DFT results

1. amorphous InGaZnO4 (cooled at 270 K/ps), Ga atom (bonded to 3 O and 1 H; to 4 O without the defect; 1.73 Å from the defect) at an O vacancy holding one H (charge -1; as H on metal; the missing O was bonded to 1 In and 2 Ga; nearest metals Ga at 1.7 Å, Ga at 1.8 Å, In at 2.5 Å, Ga at 3.4 Å and Zn at 3.4 Å): HSE06 on r2SCAN geometries (remark: such values missed their lab check; a learned potential made the glass; metals trap two of the electrons, and in HSE06 such forms are almost never as stable as charge +1; includes a lasting rearrangement of the glass) ⁷¹Ga C_Q 30.4 MHz